Simulation summary

crystal	symmetry	case	theory	remark	⁶¹Ni isotropic hyperfine coupling constant a_iso [MHz]
rutile SnO2	P42/mnm	Ni on Sn's site, charge -1, spin 3/2, about D2h symmetry, nucleus: Ni with 6 O at 2.00 to 2.03 Å, part of the defect and with the most spin	DD-PBE0 on HSE06 geometries	transition-metal guests' couplings missed their lab check; the ground state is unsure; much of the isotropic part may be the PAW potential's error; the orbital term is left out, and may be large	72.5